When gaseous SeS2 (name: selenium disulfide) is calculated with binary-encounter-Bethe (BEB) theory on Hartree-Fock orbitals with an ωB97M-V threshold (remark: not checked against measurements; its ionization threshold is unsure; spin-contaminated), the Maxwellian electron-impact ionization rate coefficient at T<sub>e</sub> = 2 eV is 4.6e-16 m³/s, the Maxwellian electron-impact ionization rate coefficient at T<sub>e</sub> = 3 eV is 3.4e-15 m³/s, the Maxwellian electron-impact ionization rate coefficient at T<sub>e</sub> = 5 eV is 2e-14 m³/s and the Maxwellian electron-impact ionization rate coefficient at T<sub>e</sub> = 10 eV is 9e-14 m³/s. When IrO(MeCp) adsorbed on Ir(111) is calculated with optB88-vdW//rev-vdW-DF2 (remark: the same calculation in rev-vdW-DF2 missed its lab check), the formation energy relative to Ir(s), CH<sub>4</sub>(g), H<sub>2</sub>O(g) and H<sub>2</sub>(g) is 5.93 eV. We ran r²SCAN ΔSCF on r²SCAN+rVV10 geometries on a surface O atom (bonded to 3 Al, and to Zr of the adsorbate; 0.1 Å below the adsorbate-free surface's top heavy atom; O-Al 1.82 to 2.02 Å, O-adsorbate Zr 2.14 Å; one of 2 alike) beside intact adsorbed ZrCl4 on bare alpha-Al<sub>2</sub>O<sub>3</sub> (0001) (coverage 0.73 per nm²) (remark: its lab check passed, but had no case like this) and found that its O 1s binding energy (referenced to the vacuum level of the adsorbate-free surface, calibrated to one measured line) is 536.41 eV, its O 1s binding energy shift relative to the substrate peak is 1.07 eV, its O 1s core-level shift excluding final-state screening, relative to the same line of the substrate is 1.25 eV and its final-state component of the O 1s CLS (referenced to the substrate line) is -0.18 eV. When the gas-phase reaction Ru(C2H5)Cp(CO)2 + Si(OH)(CH3)(OSiH3)2 → Ru(OSi(CH3)(OSiH3)2)Cp(CO)2 + C2H6 (second reactant: a molecular model of a silanol beside a methyl; surface modeled: a low-k organosilicate) is calculated with r²SCAN-D4//ωB97X-D3(BJ) (remark: not checked against measurements), the ΔH<sub>r</sub>(T = 298 K) is -21.8 kJ mol⁻¹. When an O atom (bonded to 1 In and 2 Ga; 3.59 Å from the defect) at interstitial H (charge -1; as a hydroxyl; nearest metals Ga at 2.5 Å, In at 2.8 Å, Zn at 2.8 Å, Zn at 3.2 Å and Ga at 3.3 Å) in amorphous In-Ga-Zn oxide (In:Ga:Zn = 3:1:2) is calculated with DFT (r2SCAN) (remark: not checked against measurements; a learned potential made the glass; it may ionize in a larger cell; metals trap two of the electrons, and in HSE06 such forms are almost never as stable as charge +1; without the cell's charged background, about 0.2 eV higher per unit of positive charge; with the core hole its sign may differ), the O 1s BE shift (initial state only) vs. mean O BE of the defect-free film is 0.88 eV and the initial-state O 1s core-level binding energy shift relative to the same atom in the defect-free structure is 0.44 eV. We ran HSE06 + Boltzmann transport with a constant relaxation time on FeB-type YPt (r2SCAN structure, axes b < c < a) (remark: the same calculation in r2SCAN missed its lab check on Hall coefficients for a constant mean free path; a component's sign depends on the scattering that is assumed) and found that its ordinary Hall effect (OHE) coefficient in a weak a-axis magnetic field at 295 K (negative for electrons) is 1.82 ×10⁻¹⁰ m³/C, its ordinary Hall coefficient for B ∥ b and ω<sub>cτ</sub> ≪ 1 at 295 K (R<sub>H</sub> < 0 for electrons) is -0.461 ×10⁻¹⁰ m³/C, its low-field ordinary Hall coefficient R<sub>H</sub> at 295 K for B ∥ c is 1.14 ×10⁻¹⁰ m³/C and its ordinary Hall effect (OHE) coefficient averaged over orientations at 295 K (weak field, negative for electrons) is 0.833 ×10⁻¹⁰ m³/C. When a 4-atom Ir cluster on α-cristobalite SiO2(101) with 4.9 Si-CH3 per nm² (lowest form found, unreacted with the surface) is calculated with r²SCAN+rVV10 (remark: this method missed its lab check; rests on an intact structure that is metastable against reacting with the surface), the island binding energy per atom with respect to well-separated adatoms (> 0 if bound) is 3.17 eV, the dissociation energy for loss of one atom as an isolated adatom is 4.51 eV, the excess energy per atom relative to the bulk metal is 3.78 eV, the E<sub>b</sub>/n relative to isolated gas-phase atoms (positive = bound) is 3.80 eV and the ΔE of fission into supported clusters of size 2 and 2 is 4.68 eV. We ran r²SCAN+rVV10 on the reaction Si-N + HF → Si-F + H-N of one molecule with one Si-N bond in amorphous SiOCN containing 11 atomic percent hydrogen (modeled as Si<sub>40</sub>O<sub>40</sub>N<sub>18</sub>C<sub>10</sub>H<sub>14</sub>) (at the bond with the lowest transition state found) (remark: barely checked against measurements; the glass is a bond-switching model; probably about 0.2 eV too low, to judge by coupled cluster on molecules; the molecule may have easier ways to react) and found that its transition-state energy above the molecule's lowest state beside the bond is 0.68 eV. We ran RPBE//r²SCAN+rVV10 on the reaction Zr* + 4 F* + Ga(NMe2)3(g) → Zr vacancy + ZrF3(NMe2)(g) + GaF(NMe2)2(g) at a top Zr atom (originally bonded to 6 F) on β-ZrF<sub>4</sub> (-111) surface (1.80 nm² cell) (remark: r2SCAN+rVV10 missed its lab check on which materials etch) and found that its overall reaction energy, normalized per atom removed is 0.81 eV. We ran hybrid DFT (HSE06) on a stack of monoclinic ZrO2(010) between TiN(001) electrodes (interface 2) (remark: one small model of the interface; this method failed its lab check) and found that its electron Schottky barrier height at the metal/oxide interface is 0.54 eV. When an O atom (bonded to 2 In and 1 Ga; 2.66 Å from the defect) at interstitial H (charge +1; as a hydroxyl; nearest metals In at 2.6 Å, In at 2.6 Å, In at 2.9 Å, In at 3.2 Å and Ga at 3.4 Å) in a-In-Ga-O (cation ratio In:Ga = 2:1) is calculated with DFT (r2SCAN) (remark: such values missed their lab check; a learned potential made the glass), the ¹⁷O quadrupole coupling C_Q (eQV_zz/h) is 4.59 MHz and the EFG tensor asymmetry is 0.41. We ran DFT (r2SCAN) on a Zn atom (neighbours O at 1.98, 2.03 and 2.09 Å; H at 1.71 Å; nearest metal Zn at 3.02 Å; 1.71 Å from the defect) at an O vacancy holding one H (charge -1; as H on metal; the missing O was bonded to 1 In, 1 Ga and 1 Zn; nearest metals Zn at 1.8 Å, In at 2.4 Å, Ga at 2.8 Å, In at 2.9 Å and Zn at 3.0 Å) in amorphous InGaZnO4 of low density (5.53 g/cm³) (remark: such values missed their lab check; a learned potential made the glass; metals trap two of the electrons, and in HSE06 such forms are almost never as stable as charge +1; includes a lasting rearrangement of the glass) and found that its nuclear quadrupole coupling constant C_Q of ⁶⁷Zn is 14.2 MHz and its EFG tensor asymmetry is 0.82. We ran ωB97M-V/C-PCM//B3LYP-D4 with no outer waters and a literature proton hydration energy on the aqueous equilibrium H2P2O7²⁻ ⇌ HP2O7³⁻ + H⁺ (ligand, in any protonation state: pyrophosphate) (remark: the same calculation in ωB97M-V/SMD missed its lab check) and found that its acid dissociation constant (pKa) at 25 °C is 16.5. We ran DFT (LDA) on perovskite SrTiO<sub>3</sub>:Hf (1 Hf_Ti per 4 f.u.) ((110) film at -2% biaxial strain, space group P1) (remark: not checked against measurements; for one orientation of the dopants) and found that its ΔE<sub>strain</sub> relative to the unstrained structure is 62.3 meV per formula unit and its average biaxial stress (+ tensile, − compressive) is -7.4 GPa. We ran PBEsol (partly with r²SCAN force constants) + T-matrix and Boltzmann transport on W on C's site in C (space group Fd-3m) (neutral, 2 unpaired electrons) (remark: the same calculation in r2SCAN missed its lab check; leaves out scattering by the defect's spin or reorientation; from a small supercell, whose images affect the defect strongly) and found that its critical defect concentration for a 10% drop in κ<sub>L</sub> at 300 K is 1.2e+18 cm⁻³ and its critical defect concentration for a 50% drop in κ<sub>L</sub> at 300 K is 1.6e+19 cm⁻³. We ran ωB97X-D3(BJ) on the complex of IrClF<sub>5</sub> with BCl<sub>2</sub>F formed when IrF<sub>6</sub> and BCl<sub>3</sub> exchange ligands in the gas phase (quartet) and found that its S − S(separated reactants) at 298 K and 1 bar is -137.0 J/(mol K), its F–B bond length (additional bond between the reactants) is 1.50 angstrom, its Mayer bond order for the additional inter-reactant F-B bond is 0.71, its Hirshfeld group charge Q of the atoms originating from the first reactant is -0.20 e and its net spin population on the first reactant fragment is 1.98.